Simulation summary

According to r2SCAN+U, perovskite InCrO3 has a per-axis rms displacement of In atoms from equilibrium at 0 K of 0.034 Å, a per-axis rms displacement of Cr atoms from equilibrium at 0 K of 0.035 Å and a per-axis rms displacement of O atoms from equilibrium at 0 K of 0.054 Å.